| crystal | symmetry | functional | result |
|---|---|---|---|
| RbKSn2Sb2 | P4mm | vdW-DF2 | cell volume per atom 43 Å³/atom |
| MgSc2InN | P4/mmm | HSE06 | calculated band gap Eg 0.0 eV |